{"compound": "Mo(110) bearing 0.5 ML O at threefold hollow sites in a (2×1) arrangement", "system": "gain peak (mostly the rock of CH3 bonded to N) in the infrared difference spectrum (after less before, reacting groups only, field normal to the surface, 20 cm-1 line width) of the step SiMe3(NMe2) → SiMe3* + NMe2*, in-plane cell area of 1.1 nm²", "method": "r2SCAN+rVV10", "remark": "not checked against measurements; the product may have lower forms", "infrared intensity gained (per cell, as that of one line of the same height) [km/mol]": 2.1}